{"compound": "hexagonal La2O3", "space_group": "P-3m1", "system": "Si on La's site, charge 0, spin 1/2, about Cs symmetry, nucleus: La with 7 O at 2.33 to 2.84 Å, 3.8 Å from the atom with the most spin", "method": "DFT-HSE06", "remark": "hardly checked against measurements for such a metal; this charge is never the stable one; probably depends on the cell's size; the orbital term is left out, and may be large; the isotropic part lacks core polarization", "isotropic ¹³⁹La hyperfine coupling a [MHz]": 61.2, "axial ¹³⁹La hyperfine coupling b (A∥ = a + 2b) [MHz]": 4.76}